According to DFT (PBEsol), Pd₄Au₃ (space group #71) has a modulus of elasticity in shear of 42 GPa and a tensile modulus of 117 GPa.
According to r²SCAN+rVV10, ZrNi₂Be₃ (space group #191) has a modulus of elasticity in shear of 89 GPa and a tensile modulus of 226 GPa.
According to DFT (r2SCAN), stannite Cu₂CdGeTe₄ has a modulus of elasticity in shear of 23 GPa and a tensile modulus of 60 GPa.
At the DFT (r2SCAN) level, CuCoS₄ (space group #14) shows a modulus of elasticity in shear of 48 GPa and a tensile modulus of 124 GPa.